Simulation summary

formula & symmetry & case & method & remark & result \\
\hline
AsO3Y & P21/m, no. 11 & - & r2SCAN+rVV10 & - & heat of formation -2.6 eV per atom \\
GaNO2Zn2 (110) & Cmc21, no. 36 & - & r2SCAN & - & E_surf 1.4 J/m^2 \\
pyrochlore O7Sc2Si2 & - & gap: G0W0 & the Bethe-Salpeter equation (on r2SCAN's bands, from G0W0's gap) & - & calculated lowest dipole-allowed excitonic transition energy (using the G_0W_0 gap) 6.03 eV \\
Mg4N12P6Te & P1, no. 1 & - & HSE06 & - & calculated E_g (direct) 4.62 eV \\
scandium indium sulfide (ScInS2) & P63/mmc, no. 194 & - & a photodiode's simulation (drift-diffusion, with HSE06's gap and carriers and r2SCAN's spectrum) & - & quantum efficiency η at λ = 850 nm 0.00 % \\
IrTe3 & Pnnm & gap: G0W0, wavelength: 365, period: 100, width: 30, height: 150 & r2SCAN+rVV10 with the gap of G0W0@r2SCAN, with independent particles & - & refractive index n of the film at 365 nm 3.38; extinction coefficient κ of the film at a wavelength of 365 nm 2.76 \\
ZnAlON & R3m & temperature: 300, grain: 20 & Boltzmann equation in r2SCAN & - & directionally averaged lattice thermal conductivity κ_L at room temperature from the r2SCAN phonon BTE 49.04 W/(m·K); r2SCAN BTE phonon thermal conductivity κ_ph in the direction of poorest heat conduction at room temperature 42.37 W/(m·K); ratio of maximum to minimum directional lattice thermal conductivity at room temperature from the Boltzmann transport equation with the r2SCAN functional 1.24; average relative linewidth ⟨Γ/ω⟩ at room temperature from the r2SCAN phonon Boltzmann equation 0.59 %; coherence fraction κ_C/(κ_P + κ_C) at room temperature from r2SCAN BTE calculations 0.45 %; direction-averaged κ_L (r2SCAN, 300 K, 20 nm grains) 12.9 W/(m·K) \\
strontium tin iodide (Sr3SnI2) & Immm, no. 71 & - & r2SCAN+rVV10 & - & heat of formation -1.3 eV per atom \\
zirconium silicide (Zr3Si2) & P4/mbm, no. 127 & (310) surface & r2SCAN & - & E_surf 2.1 J/m^2 \\
lutetium iridium silicide (LuIrSi3) & I4mm, no. 107 & - & r2SCAN & - & density 9.03 g/cm^3; E_hull (compound itself excluded from the hull) 45 meV/atom; cohesive energy (E_coh) 5.83 eV per atom; density of states at the Fermi energy 0.23 per eV per atom \\
CuZnAuSiTe4 & I-4 & - & HSE06+D3 & - & volume per atom 27 Å^3/atom \\
zinc tin oxide (Zn4Sn3O10) & Pmn21, no. 31 & - & r2SCAN & - & high-frequency dielectric constant ε_∞ (r2SCAN) 4.28 \\
iridium oxide (IrO3) & R-3c, no. 167 & - & r2SCAN & - & heat of formation -0.6 eV per atom \\
potassium gold oxide (KAuO2) & Pmmm, no. 47 & (100) surface & r2SCAN & may be polar & E_surf 1.0 J/m^2 \\
titanium tungsten beryllium carbide (TiW2Be2C4) & R-3m, no. 166 & NSP calculation & HSE06 & - & heat of formation -0.4 eV per atom \\
chromium technetium carbide (CrTc2C2) & P63/mmc, no. 194 & (10-13) surface, NSP calculation & PBEsol & - & E_surf 3.6 J/m^2 \\